Simulation summary

In substituting for Pb in PbNbO3 [Pm-3m] (14.3% In) was studied in LDA, where its density of states within about 0.4 eV of the Fermi energy equals 0.325 states/eV per atom. La replacing Ca in Sr-Ca-Cu compound Sr₂CaCu₂ [P4/mbm] (sublattice concentration 1/6) was studied in PBEsol, where its density of states within about 0.4 eV of the Fermi energy equals 0.693 states/eV per atom. A neutral Rh-on-Ru antisite defect (site 11 of 11) in Ru-Rh compound Ru₁₅Rh [Amm2] (48-atom supercell) was studied in r2SCAN, where its density of states within about 0.4 eV of the Fermi energy equals 0.806 states/eV per atom. Within LDA, Al6 As4 Ga1 P3 [P1̄] is found to have a density of states within about 0.4 eV of the Fermi energy of 0.375 states/eV per atom. Within vdW-DF2, a neutral Cu vacancy in Pt2NiCuAl2 [R3m] (24-atom cell) is found to have a density of states within about 0.4 eV of the Fermi energy of 0.557 states/eV per atom. Au substituting for Pt in Hf5Co2Pt [Fmmm] (1 in 4) was studied in PBEsol, where its density of states within about 0.4 eV of the Fermi energy equals 1.079 states/eV per atom. Ni replacing Rh in Mg-Nb-Rh-In compound Mg₂NbRh₄In [P4/mmm] (sublattice concentration 1/16) was studied in HISS, where its density of states within about 0.4 eV of the Fermi energy equals 0.247 states/eV per atom. Within PBEsol, a neutral Ti vacancy in Hf2Ti2C3N [R-3m] (32-atom cell) is found to have a density of states within about 0.4 eV of the Fermi energy of 0.227 states/eV per atom. Sn replacing Al (4-fold site) in Sr-Al compound SrAl [Cmcm] (sublattice concentration 1/16) was studied in HSE06, where its density of states within about 0.4 eV of the Fermi energy equals 0.606 states/eV per atom. Within LDA, a neutral vacant S site (site 1 of 7) in Nb2 S7 Te1 W2 [P1] (24-atom supercell) is found to have a density of states within about 0.4 eV of the Fermi energy of 0.374 states/eV per atom. Within r²SCAN+rVV10, a neutral vacant Se site in AgCu₂SnSe₄ (silver copper tin selenide) [I4̄2m] (32-atom supercell) is found to have a density of states within about 0.4 eV of the Fermi energy of 0.511 states/eV per atom. Within LAK, HfWN₂ (hafnium tungsten nitride) [P6̄] is found to have a density of states within about 0.4 eV of the Fermi energy of 0.144 states/eV per atom. Within LDA, MgYSc₄Se₈ (magnesium yttrium scandium selenide) [R3m] is found to have a density of states within about 0.4 eV of the Fermi energy of 0.521 states/eV per atom. A neutral vacant Fe site in LiFePb₂O₆ (lithium iron lead oxide) [R3] (40-atom supercell) was studied in HSE06 (remark: doubtful: the cells may be in different spin or electronic states, so their differences needn't come from the stated change), where its density of states within about 0.4 eV of the Fermi energy equals 0.000 states/eV per atom, its M_tot per cell equals 6 Bohr magnetons and its maximum site-projected spin moment equals 1.800 Bohr magnetons. Ge replacing Si in UNi₂Si₂ (uranium nickel silicide) [Fmmm] (sublattice concentration 1/12) was studied in LDA, where its density of states within about 0.4 eV of the Fermi energy equals 1.578 states/eV per atom, its degree of spin polarisation around EF equals 0.65 %, its M_tot per cell equals 0.192 Bohr magnetons and its maximum site-projected spin moment equals 1.514 Bohr magnetons. Within BEEF-vdW, a neutral Y vacancy (15-fold site) in Y5AgZn2 [Fmmm] (32-atom cell) is found to have a density of states within about 0.4 eV of the Fermi energy of 1.244 states/eV per atom.